DFT results

Calculations on GeHfIrLi2RhSiTi in #160 with r2SCAN yield a ρ$_{calc}$ of 9.36 g/cm³, an energy relative to competing phases of 44 meV atom⁻¹ and a cohesive energy E$_c$ of 5.22 eV atom⁻¹.

Calculations on Cs4Hg3ZnIn4Te12 in C2/c with r2SCAN yield a ρ$_{calc}$ of 5.41 g/cm³, an energy relative to competing phases of -2 meV atom⁻¹ and a cohesive energy E$_c$ of 2.49 eV atom⁻¹.

Calculations on hexagonal Ti$_2$NbWC$_4$ in P6$_3$/mmc, hexagonal with r2SCAN yield a ρ$_{calc}$ of 8.39 g/cm³, an energy relative to competing phases of 22 meV atom⁻¹, a cohesive energy E$_c$ of 7.48 eV atom⁻¹ and a DOS(E$_F$) of 0.26 per eV per atom.

With r2SCAN+U, we obtain for tetragonal Ba$_2$CuWO$_6$ in I4/mmm, tetragonal a ρ$_{calc}$ of 7.61 g/cm³ and an energy relative to competing phases of 4 meV atom⁻¹.

Calculations on orthorhombic Rb$_4$Ba$_3$Bi(CO$_3$)$_4$SeF$_3$ in Pmm2, orthorhombic with rev-vdW-DF2 yield a ρ$_{calc}$ of 4.10 g/cm³ and an energy relative to competing phases of 49 meV atom⁻¹.

Calculations on thortveitite (Sc2Si2O7) in C2/m with r2SCAN+rVV10 yield a ρ$_{calc}$ of 3.41 g/cm³, an energy relative to competing phases of -34 meV atom⁻¹ and a cohesive energy E$_c$ of 6.95 eV atom⁻¹. Experiment gives it a density of 3.3 g/cm³ (thortveitite).

With revTPSS, we obtain for rhombohedral MgTcC$_2$ in R$\bar{3}$m, rhombohedral a ρ$_{calc}$ of 5.87 g/cm³ and a DOS(E$_F$) of 0.44 per eV per atom.

With r2SCAN, we obtain for orthorhombic LiIr$_3$O$_8$ in Cmmm, orthorhombic a ρ$_{calc}$ of 9.45 g/cm³, an energy relative to competing phases of -24 meV atom⁻¹, a cohesive energy E$_c$ of 4.84 eV atom⁻¹ and a DOS(E$_F$) of 0.37 per eV per atom.

Calculations on ScSb(BO3)2 in R-3 with r2SCAN yield a ρ$_{calc}$ of 4.26 g/cm³, an energy relative to competing phases of 87 meV atom⁻¹ and a cohesive energy E$_c$ of 6.15 eV atom⁻¹.

With r2SCAN+rVV10, we obtain for monoclinic Ba$_3$LaZr$_2$Ti$_2$N$_8$ in Pm, monoclinic a ρ$_{calc}$ of 5.96 g/cm³, an energy relative to competing phases of 38 meV atom⁻¹, a cohesive energy E$_c$ of 6.06 eV atom⁻¹ and a DOS(E$_F$) of 0.21 per eV per atom.

With r2SCAN, we obtain for Tb3PSe2 in Immm a ρ$_{calc}$ of 7.77 g/cm³, an energy relative to competing phases of 3 meV atom⁻¹ and a DOS(E$_F$) of 0.35 per eV per atom.

Calculations on cubic tetrabromogermane (GeBr$_4$) in I$\bar{4}$3m, cubic with r2SCAN+rVV10 yield a ρ$_{calc}$ of 3.32 g/cm³ and a cohesive energy E$_c$ of 2.63 eV atom⁻¹.